Ti3GeC (Cmcm) / r2SCAN / free-carrier plasma energy without interband screening: 3.80 eV / smallest principal Drude plasma energy ħω_p: 2.71 eV / energy of the lowest plasmon mode: 19.78 eV / fraction of incident sunlight absorbed by an opaque specimen: 49 % / luminous transmittance T_lum for a 10 nm thin film: 27 % / width of the hyperbolic region: 0.00 eV
CaPt2Ga5 (Immm) / r2SCAN / free-carrier plasma energy without interband screening: 5.22 eV / smallest principal Drude plasma energy ħω_p: 4.72 eV / energy of the lowest plasmon mode: 14.52 eV / plasmonic quality factor −ε1/ε2 at 633 nm: 0.27 / fraction of incident sunlight absorbed by an opaque specimen: 37 % / luminous transmittance T_lum for a 10 nm thin film: 20 %